Calculated properties

crystal & space group & theory & remark & energy of mixing from LiAg and LaAg in the Pm-3m structure [meV/atom] \\
\hline
LiLaAg2 & P4/mmm, no. 123 & DFT-PBEsol & doubtful: the cell and its end members may not have kept one structure & 110.5 \\